formula, case, functional, remark, result
the transition state for diffusion of O into the Co/Si-terminated CoSi2(110) surface, "1.2 O atoms/nm², between its most stable site on the surface and that up to 2.15 Å deep", rev-vdW-DF2, -, "ν⊥(O) (lower of two modes perpendicular to the path, fixed host) 384 cm⁻¹; larger of the two oxygen normal-mode frequencies transverse to the reaction path with the host immobilized 701 cm⁻¹"
subsurface interstitial O under the Ru/Si-terminated CsCl-type RuSi(110) surface, "7 O* per cell, areal density 9.6 nm⁻², weakest-binding one moved to its minimum-energy site 2.15–4.3 Å under the surface, other O* staying adsorbed", rev-vdW-DF2, "the layer reconstructs the surface, and other reconstructions may be lower; a whole plane shifted sideways, so it may depend on the slab's size", vibrational wavenumber of O in the frozen host (lowest of its three modes) 423 cm⁻¹; intermediate frequency among the three frozen-host vibrational modes of the oxygen atom 537 cm⁻¹; frequency ν of the stiffest of the three localized O modes with the host held fixed 545 cm⁻¹